Computed values

Hf2TiN3 (space group Immm, orthorhombic), -3% biaxial strain parallel to (010) | PET-MAD-S 1.6 (machine-learned potential) | E_strain: 39.44 meV/atom | direction-averaged in-plane stress σip (positive for tension): -20.95 GPa
Co3PtSi4 (space group R3) | SevenNet-l3i5 (machine-learned potential) | wavenumber of the lowest-lying optical phonon at the Brillouin zone centre (negative if imaginary): 99.44 cm^-1
MgCdSi (space group I-4m2, tetragonal) | DFT-r2SCAN | calculated electronic band gap: 0.0 eV
NbWO4 (space group Cmmm, orthorhombic), under uniaxial strain of -1.5% in the [100] direction | DFT-PBE | calculated electronic band gap: 0.0 eV
MnFeSe2 (space group P-4m2, tetragonal) | rev-vdW-DF2 | length of lattice vector a: 3.541 Å | unit-cell edge length c: 5.775 Å | crystallographic density Dx: 6.162 g cm⁻³ | average distance from each atom to its closest neighbor: 2.375 Å
CoPtSi2 (space group P21, monoclinic) | DFT-PBEsol | d_min(Si–first shell): 2.316 Å | first-shell Si bond distance (max.): 3.083 Å
TaW (space group Cmmm, orthorhombic) | MACE-MPA-0 (machine-learned potential) | volume: 17 Å³/atom
ordered W0.5Mo0.5N (space group P63/mmc, hexagonal) | DFT-PBE | volume: 10 Å³/atom